amorphous mixed oxide of indium, gallium and zinc in the atomic proportions 4:1:1, O atom (neighbours In at 2.16 Å (which has 6 O), In at 2.16 Å (6 O), In at 2.23 Å (6 O), In at 2.24 Å (6 O)), undefected host, quenched structure no. 7, broadening width 1 eV, energies corrected to reproduce the experimental peak in ZnO
functional: r2SCAN with half a core hole
remark: such values missed their lab check; a learned potential made the glass
onset energy of the oxygen K-edge NEXAFS spectrum at the 0.25 Mb level: 531.59 eV
center of gravity of the O K-edge absorption from 528 to 548 eV: 538.23 eV
energy of the 1st of 2 peaks in the oxygen K-edge X-ray absorption spectrum: 533.6 eV
O K-edge absorption peak energy (2nd of 2 peaks): 538.9 eV